Calculated properties

Task: estimate the r2SCAN meta-GGA result for interstitial F (F_i) in tetragonal SrAg9Ga2 [I41/amd].
Answer: binding energy (BE) of one additional F atom 3.21 eV, excess volume of the cell with one added F atom over the pristine cell 11.5 Å³ and total magnetic moment of the cell with one extra F atom relative to the pristine cell 0.00 μB